Computed values

Formula; Case; Method; Remark; Result
amorphous InGaZnO4; "H atom (of a hydroxyl; nearest O at 0.981 and 2.00 Å; its O has Ga at 1.90 Å (which has 4 O), In at 2.17 Å (5 O)) at interstitial H (charge +1; as a hydroxyl; nearest metals Ga at 2.5 Å, Ga at 2.6 Å, In at 2.6 Å, Ga at 2.9 Å and Zn at 3.1 Å)"; HSE06 on r2SCAN geometries; "such values missed their lab check, which had only other elements; a learned potential made the glass"; "electric quadrupole coupling constant C_Q of the ²H nucleus 0.248 MHz; quadrupolar asymmetry parameter ηQ 0.12"
a rearranged form of amorphous SiO2 with OH, after adsorbing 2.8 HF per nm²; 1.45 nm² cell; HSE06//r2SCAN+rVV10; "a rebuilt layer, which a real surface needn't reach; one patch of a glass that a learned potential made"; "VBM of the upper half of the slab vs. vacuum -9.50 eV; E_LUMO − E_vac for the upper half of the slab -2.08 eV"